We ran transition-state theory on rev-vdW-DF2//r²SCAN+rVV10 on the reaction O-H* + ZrCl4 → O-ZrCl3* + HCl at a full inhibitor layer of aniline (bound by aniline + OH* → C6H6N* + H2O; 4.2 per nm²) on non-crystalline HfO2 with 6.7 surface OH groups per square nanometer (1.19 nm² cell, gas at 10 Pa) (remark: not checked against measurements; one patch of a glass that a learned potential made; with estimated vibrations) and found that its Arrhenius activation energy of the reaction from the adsorbed state (250 °C) is 1.33 eV, its log10 of the rate constant of the reaction from the adsorbed state in s⁻¹ (250 °C) is 0.2, its log10 of the reverse rate constant in s⁻¹ (250 °C) is 1.4 and its log10 of the reaction probability per collision (250 °C) is -13.8.
We ran rev-vdW-DF2//r²SCAN+rVV10 on the reaction HfI4 → HfI3* + I* at a full inhibitor layer of aniline (bound by aniline → C6H6N* + ½ H2; 2.7 per nm²) on bare W(110) slab (1.48 nm² cell) (remark: not checked against measurements) and found that its reaction energy (from the separated reactants to the adsorbed products) is -1.31 eV.
We ran r²SCAN+rVV10 on the reaction Ru(EtCp)2 → C14H17Ru* + H* (by C-H scission, on the surface's metal atoms; Ru(EtCp)2 = bis(ethylcyclopentadienyl)ruthenium) at a full inhibitor layer of benzaldehyde (bound by benzaldehyde → benzaldehyde*; 2.2 per nm²) on clean TiN(100) (1.78 nm² cell) (remark: not checked against measurements; from a constrained structure, not a true saddle) and found that its transition-state energy (relative to the separated reactants) is 1.07 eV, its activation barrier (from the adsorbed state) is 1.95 eV and its shift of the transition-state energy by the inhibitor (inhibited less uninhibited surface, each at its best site) is 0.74 eV.
When the reaction HfCl4 → HfCl3* + Cl* at a full inhibitor layer of 1,2-ethanedithiol (bound by ethanedithiol → C2H5S2* + ½ H2; 3.2 per nm²), less one molecule per cell, on bare Ru(0001) slab (1.57 nm² cell, gas at 10 Pa) is calculated with transition-state theory on rev-vdW-DF2//r²SCAN+rVV10 (remark: not checked against measurements; from a constrained structure, not a true saddle; with estimated vibrations), the Arrhenius activation energy of the reaction from the adsorbed state (250 °C) is 0.20 eV, the log10 of the rate constant of the reaction from the adsorbed state in s⁻¹ (250 °C) is 11.2, the log10 of the reverse rate constant in s⁻¹ (250 °C) is 9.7 and the log10 of the forward rate per site in s⁻¹, ignoring the reverse reaction (250 °C) is 4.1.
We ran transition-state theory on optB88-vdW//r²SCAN+rVV10 on the reaction Co(CO)3(NO) → Co(CO)2(NO)* + CO on non-crystalline SiO2 with 4.1 surface OH groups per square nanometer (1.45 nm² cell, gas at 10 Pa) (remark: r2SCAN+rVV10 missed its lab check on sticking probabilities; one patch of a glass that a learned potential made; the slab has a lower form) and found that its Arrhenius activation energy of the reaction from the adsorbed state (250 °C) is 1.41 eV, its log10 of the rate constant of the reaction from the adsorbed state in s⁻¹ (250 °C) is 0.8, its log10 of the reverse rate constant in s⁻¹ (250 °C) is 11.1 and its log10 of the reaction probability per collision (250 °C) is -9.5.
When the reaction Ru(tmm)(CO)3 → Ru(tmm)(CO)2* + CO* (Ru(tmm)(CO)3 = tricarbonyl(trimethylenemethane)ruthenium) at a full inhibitor layer of (dimethylamino)dimethyl(octyl)silane (bound by SiMe2(nOct)(NMe2) → SiC12H28N* + ½ H2; 1.3 per nm²) on bare Cu(111) slab (1.48 nm² cell) is calculated with r²SCAN+rVV10 (remark: not checked against measurements; the inhibitors move aside, over an unknown barrier; the top may be a constrained point on the way into the layer), the transition-state energy (relative to the separated reactants) is 0.33 eV and the shift of the transition-state energy by the inhibitor (inhibited less uninhibited surface, each at its best site) is 0.95 eV.
We ran transition-state theory on r²SCAN+rVV10 on H2 adsorbed on β-Si3N4(0001) with 6.0 OH and 6.0 NH per nm², carrying the product of O-H* + Ru(PhEt)(Et-chd) → O-Ru(PhEt)(Et-chd·H)* (1.50 nm² cell, gas at 10 Pa) (remark: not checked against measurements; the slab has a lower form) and found that its log10 of the equilibrium fractional coverage by the intact molecule, ignoring reactions (250 °C) is -7.7.